Computed values

Task: estimate the HSE06 on r2SCAN geometries result for a Ga atom (bonded to 4 O at 1.85 to 1.91 Å) in amorphous oxide of Ga and Zn in the atomic ratio 2:1 (quenched structure 8, no defects) (remark: such values missed their lab check; a learned potential made the glass).
Answer: ⁷¹Ga NMR quadrupolar coupling parameter C_Q 23.9 MHz

Task: estimate the r2SCAN result for a Ga atom (bonded to 4 O at 1.81 to 1.87 Å) in amorphous 2:3:1 indium-gallium-zinc oxide (quenched structure 8, no defects) (remark: such values missed their lab check; a learned potential made the glass).
Answer: ⁷¹Ga NMR quadrupolar coupling parameter C_Q -11.0 MHz and asymmetry parameter of the nuclear quadrupole interaction 0.21

Task: estimate the r2SCAN result for a Ga atom (bonded to 4 O; 3.44 Å from the defect) at interstitial H (charge -1; as H on metal; nearest metals In at 1.8 Å, In at 2.1 Å, Zn at 2.2 Å, Zn at 2.4 Å and Zn at 3.2 Å) in amorphous 1:1:4 indium-gallium-zinc oxide (remark: such values missed their lab check; a learned potential made the glass; usually not the lowest form at this charge).
Answer: ⁷¹Ga NMR quadrupolar coupling parameter C_Q -13.8 MHz and asymmetry parameter of the nuclear quadrupole interaction 0.62

Task: estimate the HSE06 on r2SCAN geometries result for a Ga atom (neighbours O at 1.91, 1.93, 1.98, 2.00 and 2.13 Å; H at 1.73 Å; nearest metal Ga at 2.72 Å; 1.73 Å from the defect) at an O vacancy with one H 2.8 Å away (charge -1; as H on metal; the missing O was bonded to 3 In; the metals nearest to the vacant site are In at 1.9 Å, In at 2.0 Å, In at 2.5 Å, In at 3.1 Å and In at 3.2 Å) in amorphous 4:2:3 indium-gallium-zinc oxide (remark: such values missed their lab check; a learned potential made the glass; metals trap two of the electrons, and in HSE06 such forms are almost never as stable as charge +1).
Answer: ⁷¹Ga NMR quadrupolar coupling parameter C_Q -15.9 MHz and asymmetry parameter of the nuclear quadrupole interaction 0.35

Q: What does r2SCAN give for a Ga atom (bonded to 5 O at 1.85 to 2.25 Å) in amorphous oxide of In and Ga in the atomic ratio 1:1 (quenched structure 5, no defects) (remark: such values missed their lab check; a learned potential made the glass)?
A: The ⁷¹Ga NMR quadrupolar coupling parameter C_Q is -12.1 MHz and the asymmetry parameter of the nuclear quadrupole interaction is 0.55.

Q: What does HSE06 on r2SCAN geometries give for a Ga atom (neighbours O at 1.87, 1.95, 2.00 and 2.02 Å; H at 1.69 Å; nearest metal Ga at 2.99 Å; 1.69 Å from the defect) at an O vacancy holding two H (charge 0; as two H on metals; the missing O was bonded to 2 Ga and 1 Zn; nearest metals Ga at 1.7 Å, Ga at 1.9 Å, Zn at 2.0 Å, Ga at 3.0 Å and Ga at 3.2 Å) in amorphous oxide of Ga and Zn in the atomic ratio 5:1 (remark: such values missed their lab check; a learned potential made the glass)?
A: The ⁷¹Ga NMR quadrupolar coupling parameter C_Q is 18.1 MHz and the asymmetry parameter of the nuclear quadrupole interaction is 0.71.

Task: estimate the LAK on r2SCAN geometries result for a Ga atom (bonded to 4 O; 3.26 Å from the defect) at an O vacancy with two H 3.5 and 4.1 Å away (charge 0; as two H on metals; the missing O was bonded to 1 In and 2 Ga; the metals nearest to the vacant site are Ga at 2.0 Å, In at 2.0 Å, Ga at 2.3 Å, In at 3.0 Å and In at 3.5 Å) in amorphous In-Ga oxide (In:Ga = 1:2) (remark: such values missed their lab check; a learned potential made the glass).
Answer: ⁷¹Ga NMR quadrupolar coupling parameter C_Q -11.2 MHz

Task: estimate the HSE06 on r2SCAN geometries result for a Ga atom (bonded to 4 O; 3.14 Å from the defect) at an O vacancy holding one H (charge -1; as H on metal; the missing O was bonded to 1 Ga and 2 Zn; nearest metals Zn at 1.4 Å, Ga at 1.6 Å, Zn at 2.3 Å, Zn at 3.2 Å and Zn at 3.3 Å) in amorphous Ga-Zn oxide (Ga:Zn = 1:2) (remark: such values missed their lab check; a learned potential made the glass; metals trap two of the electrons, and in HSE06 such forms are almost never as stable as charge +1; the sign means little, as η is near 1).
Answer: ⁷¹Ga NMR quadrupolar coupling parameter C_Q 26.7 MHz

Task: estimate the HSE06 on r2SCAN geometries result for a Ga atom (bonded to 5 O at 1.82 to 2.28 Å) in non-crystalline Ga2O3 (quenched structure 6, no defects) (remark: such values missed their lab check; a learned potential made the glass).
Answer: ⁷¹Ga NMR quadrupolar coupling parameter C_Q 19.8 MHz

Q: What does LAK on r2SCAN geometries give for a Ga atom (bonded to 5 O; 3.37 Å from the defect) at an O vacancy holding one H (charge +1; as H on metal; the missing O was bonded to 1 In, 2 Ga and 1 Zn; nearest metals Ga at 1.8 Å, In at 2.3 Å, Ga at 2.8 Å, Zn at 2.9 Å and Zn at 3.2 Å) in amorphous 1:4:1 indium-gallium-zinc oxide (remark: such values missed their lab check; a learned potential made the glass)?
A: The ⁷¹Ga NMR quadrupolar coupling parameter C_Q is -11.5 MHz.

Task: estimate the r2SCAN result for a Ga atom (bonded to 4 O; 3.80 Å from the defect) at an O vacancy holding two H (charge +2; as one H on metal and a hydroxyl; the missing O was bonded to 2 Ga and 2 Zn; nearest metals Zn at 1.5 Å, Ga at 1.9 Å, Zn at 2.2 Å, Ga at 2.3 Å and Ga at 3.3 Å) in amorphous 1:3:2 indium-gallium-zinc oxide (remark: such values missed their lab check; a learned potential made the glass).
Answer: ⁷¹Ga NMR quadrupolar coupling parameter C_Q -18.5 MHz and asymmetry parameter of the nuclear quadrupole interaction 0.55

Q: What does HSE06 on r2SCAN geometries give for a Ga atom (bonded to 5 O; 3.99 Å from the defect) at an O vacancy (charge 0; the missing O was bonded to 3 In and 1 Ga; nearest metals In at 2.0 Å, In at 2.1 Å, In at 2.1 Å, Ga at 2.3 Å and Ga at 4.0 Å) in amorphous oxide of In and Ga in the atomic ratio 2:1 (remark: such values missed their lab check; a learned potential made the glass; it may ionize in a larger cell)?
A: The ⁷¹Ga NMR quadrupolar coupling parameter C_Q is -12.4 MHz.

Task: estimate the LAK on r2SCAN geometries result for a Ga atom (with a share of the trapped electrons; neighbours O at 1.92, 1.93 and 1.97 Å; nearest metal Zn at 2.63 Å; 1.55 Å from the defect) at an O vacancy holding one H (charge -1; as H on metal; the missing O was bonded to 1 In, 2 Ga and 1 Zn; nearest metals Ga at 1.5 Å, Zn at 1.7 Å, In at 2.4 Å, Ga at 2.5 Å and Ga at 2.9 Å) in non-crystalline InGaZnO4 (remark: such values missed their lab check; a learned potential made the glass; it may ionize in a larger cell; metals trap two of the electrons, and in HSE06 such forms are almost never as stable as charge +1).
Answer: ⁷¹Ga NMR quadrupolar coupling parameter C_Q 22.6 MHz and asymmetry parameter of the nuclear quadrupole interaction 0.84

Task: estimate the r2SCAN result for a Ga atom (bonded to 4 O; 3.75 Å from the defect) at an O vacancy (charge +2; the missing O was bonded to 4 Zn; nearest metals Zn at 2.3 Å, Zn at 2.5 Å, Zn at 2.7 Å, Zn at 2.7 Å and Ga at 3.3 Å) in amorphous oxide of Ga and Zn in the atomic ratio 1:1 (remark: such values missed their lab check; a learned potential made the glass).
Answer: ⁷¹Ga NMR quadrupolar coupling parameter C_Q 20.7 MHz and asymmetry parameter of the nuclear quadrupole interaction 0.85

Task: estimate the r2SCAN result for a Ga atom (bonded to 4 O; 4.00 Å from the defect) at interstitial H (charge -1; as a hydroxyl; nearest metals Ga at 2.3 Å, Ga at 2.4 Å, In at 2.5 Å, Ga at 2.6 Å and In at 2.9 Å) in amorphous 1:2:1 indium-gallium-zinc oxide (remark: such values missed their lab check; a learned potential made the glass; metals trap two of the electrons, and in HSE06 such forms are almost never as stable as charge +1; includes a lasting rearrangement of the glass).
Answer: ⁷¹Ga NMR quadrupolar coupling parameter C_Q 12.9 MHz and asymmetry parameter of the nuclear quadrupole interaction 0.75

Q: What does r2SCAN give for a Ga atom (bonded to 4 O; 2.69 Å from the defect) at an O vacancy with two H 4.2 and 7.2 Å away (charge +2; as one H on metal and a hydroxyl; the missing O was bonded to 3 Ga; the metals nearest to the vacant site are Ga at 1.9 Å, Ga at 2.2 Å, Ga at 2.3 Å, Ga at 3.0 Å and Ga at 3.0 Å) in amorphous oxide of In and Ga in the atomic ratio 1:5 (remark: such values missed their lab check; a learned potential made the glass)?
A: The ⁷¹Ga NMR quadrupolar coupling parameter C_Q is 10.9 MHz and the asymmetry parameter of the nuclear quadrupole interaction is 0.72.